Calculations on the recoil ejection of Mo from the surface of (100)-oriented molybdenum with 1.3 × 10¹⁴ sulfur atoms/cm² added to its bare surface (kick along the outward normal to the Mo atom, which has 9 Mo-Mo and 1 Mo-S bonds to the surface and lies 1.42 Å below the highest atom, 0.79 nm² cell at 0 K) with DFT-r2SCAN yield a mean length of its Mo-Mo bonds to the surface before the kick of 2.90 angstrom, an initial length of the Mo–S bond to the surface of 2.50 angstrom, an atoms-in-molecules (AIM) charge on the kicked Mo before the impulse of 0.14 e, an average net atomic charge (Bader) per Mo atom bonded to it before the recoil is applied of 0.04 e and an average net atomic charge (Bader) per S atom bonded to it before the recoil is applied of -0.93 e.